{"formula": "Ag2In3", "sg": "P4/mbm", "xc": "DFT (r2SCAN)", "a [Å]": 7.520, "length of lattice vector c [Å]": 4.029, "crystallographic density Dx [g/cm^3]": 8.165, "mean nearest-neighbor separation [Å]": 2.899, "shortest interatomic distance d_min [Å]": 2.843}
{"formula": "Hf2Nb2C3", "sg": "P-1", "xc": "DFT (r2SCAN)", "a [Å]": 3.239, "cell length b [Å]": 5.513, "length of lattice vector c [Å]": 5.641}
{"formula": "Zr2TiSiO8", "sg": "Cmm2, #35", "xc": "hybrid DFT (HSE06)", "a [Å]": 6.490, "cell length b [Å]": 6.544, "length of lattice vector c [Å]": 6.097}
{"formula": "MgPd4Ag4", "sg": "I4/mmm, #139", "xc": "DFT (r2SCAN)", "a [Å]": 8.407, "length of lattice vector c [Å]": 4.090, "crystallographic density Dx [g/cm^3]": 10.13, "mean nearest-neighbor separation [Å]": 2.796, "mean interatomic distance between palladium and its 12 nearest neighbouring atoms [Å]": 2.831}
{"formula": "Y2ZrN3", "sg": "I4/mmm, #139", "xc": "DFT (r2SCAN)", "a [Å]": 3.384, "length of lattice vector c [Å]": 14.30}
{"formula": "La3Cu8Zn", "sg": "P3m1", "xc": "DFT (r2SCAN)", "a [Å]": 5.261, "length of lattice vector c [Å]": 8.578}
{"formula": "Mn2NiGe", "sg": "P4/mmm, #123", "xc": "DFT (r2SCAN)", "a [Å]": 3.792, "length of lattice vector c [Å]": 3.699}
{"formula": "CaMg2MnSe4", "sg": "Fmmm, #69", "xc": "DFT (r2SCAN)", "a [Å]": 7.961, "cell length b [Å]": 7.962, "length of lattice vector c [Å]": 11.05}
{"formula": "MoMnGaC", "sg": "P6_3mc, #186", "case": "C-site B, substituted fraction x = 1/8", "xc": "DFT (r2SCAN)", "a [Å]": 3.002, "length of lattice vector c [Å]": 12.69, "average bond length at the dopant site (6 nearest neighbors) [Å]": 2.095, "per-atom volume change ΔV/V0 [%]": 0.776}
{"formula": "SrAuP", "sg": "P6_3/mmc, #194", "case": "Au-site Cd, substituted fraction x = 1/8", "xc": "DFT (r2SCAN)", "a [Å]": 4.357, "length of lattice vector c [Å]": 8.566, "average bond length at the dopant site (3 nearest neighbors) [Å]": 2.558, "per-atom volume change ΔV/V0 [%]": 1.300}
{"formula": "CuAlGe", "sg": "F-43m, #216", "xc": "DFT (r2SCAN)", "a [Å]": 5.747, "crystallographic density Dx [g/cm^3]": 5.708, "mean nearest-neighbor separation [Å]": 2.489, "shortest interatomic distance d_min [Å]": 2.489}
{"formula": "Cd4Zn2STe5", "sg": "P1, #1", "xc": "DFT (r2SCAN)", "a [Å]": 4.441, "cell length b [Å]": 8.901, "length of lattice vector c [Å]": 9.968}